Computed values

Rb2PbO3 (space group Cmcm) was studied in PBEsol, where its formation energy equals -1.3 eV/atom.

Within rev-vdW-DF2, SnGe4SSe4 (space group C2/m) is found to have a formation energy of -0.3 eV/atom.

rock-salt BaO (space group Fm-3m) was studied in PBE, where its formation energy equals -2.6 eV/atom. Experimentally, BaO (Fm-3m) has a formation enthalpy of -548.1 kJ/mol, or -2.84 eV/atom (cubic, 298 K).

Within PET-OMAD-S (machine-learned potential), ZrW2MoN4 (space group P3m1) is found to have a formation energy of -0.7 eV/atom.

Within PBE+U, Ca3VRhO6 (space group R-3c) is found to have a formation energy of -2.6 eV/atom.

GeSi3C4 (space group Amm2) was studied in revPBE+D3(BJ) (remark: doubtful: it includes the strain energy of another functional's geometry), where its formation energy equals -0.1 eV/atom.

Within PBE, Pd2Ni2SnSi3 (space group Pm) is found to have a formation energy of -0.4 eV/atom.

Within r2SCAN, Sr3Pt2O7 (space group C2/m) (remark: doubtful: it includes the strain energy of another functional's geometry) is found to have a formation energy of -1.9 eV/atom.

Within PET-OMat-S (machine-learned potential), ZrSi5C3Ge3 (space group Pm) is found to have a formation energy of 0.2 eV/atom.

Within PBEsol, IrNiSi (space group F-43m) is found to have a formation energy of 0.0 eV/atom.

Within r2SCAN, In4Al2P3Sb3 (space group Cm) is found to have a formation energy of -0.3 eV/atom.

PbTe (space group Cmcm) was studied in rSCAN (remark: doubtful: it includes the strain energy of another functional's geometry), where its formation energy equals -0.4 eV/atom. As measured, PbTe (Fm-3m) has a formation enthalpy of -70.3 kJ/mol, or -0.364 eV/atom.